According to HSE06, RbBrCl2 (space group R-3m, no. 166) ((0001) in-plane biaxial strain of +1%) has an average volume per atom of 33 A^3/atom.
At the HSE06 level, CuGe4 (space group P3_121, no. 152) shows an average volume per atom of 18 A^3/atom.
According to PBEsol, MoSr3O6 (space group C2/m, no. 12) (-2.25% strain along [010], no Poisson relaxation) has a ΔE vs. the undeformed cell of 4.346 meV per atom and an axial stress under uniaxial loading (tensile positive) of -4.064 GPa.
According to LDA, NiAuSb4 (space group P4/mmm) (remark: doubtful: it includes the strain energy of another functional's geometry) has a formation energy from the elements of 0.0 eV atom⁻¹.
At the SCAN level, In5Ni (space group Pmma, no. 51) shows a density of electronic states g(E) within roughly 0.4 eV on either side of the Fermi level of 0.379 states/eV per atom.
At the r2SCAN level, B2 IrTi shows a unit-cell edge length a of 3.107 angstrom, a crystallographic density Dx of 13.29 g/cm³, an average nearest-neighbor distance ⟨dNN⟩ of 2.691 angstrom, a min. Ir–1NN distance of 2.691 angstrom and a longest center-to-vertex distance in the Ir coordination polyhedron of 2.691 angstrom.
According to PBEsol, Ga3Sb4BN8 (space group P3m1, no. 156) (constrained to the Ga3Al4BN8 lattice) has a density of electronic states g(E) within roughly 0.4 eV on either side of the Fermi level of 0.188 states/eV per atom.
At the PBEsol+DMFT level, Ca6Cr2O (space group Fm-3m) (remark: not the ground state) shows a largest persistent d-electron local moment in the paramagnet of 4.883 μ_B and a maximum instantaneous local moment of a d shell of 4.896 μ_B.